{"formula": "orthorhombic MgOsO4", "sg": "No. 65", "xc": "r²SCAN", "calculated energy band gap [eV]": 0.45}